Computed values

1. barium tungsten oxide (Ba3W2O9) (R-3m): PBEsol formation energy -2.76 eV/atom
2. Sc-Cu-Al compound Sc2CuAl3 (P-6m2): HSE06 formation energy -0.46 eV/atom
3. ordered SnSe1.75S0.25 (R3m): rVV10 formation energy -0.31 eV/atom
4. AuAg4 (I4/m): r2SCAN formation energy -0.05 eV/atom
5. Cu2Hg2In2S5Te (P1): r2SCAN formation energy -0.46 eV/atom
6. hafnium tantalum niobium carbide (HfTa2NbC4) (Pmmm): SG4 formation energy -0.78 eV/atom
7. titanium hafnium vanadium germanide (Ti2HfVGe2) (P-4m2): RPA@r2SCAN formation energy -0.50 eV/atom
8. S4TeZr (P2/m): r2SCAN+D3(BJ) formation energy -0.94 eV/atom
9. Nb7MoC4 (P3m1): PBEsol formation energy -0.51 eV/atom
10. Ba-Sr-Ca-Zn compound Ba6SrCa2Zn3 (Cmm2): PBEsol (remark: doubtful: it relaxed to a cell whose proportions differ from the given one's by over 8%) formation energy -0.06 eV/atom
11. titanium tantalum silicide (TiTa3Si2) (Fmm2): HSE06 formation energy -0.71 eV/atom
12. Pd-Cd-In compound Pd9Cd2In (P-3m1): optPBE-vdW formation energy -0.29 eV/atom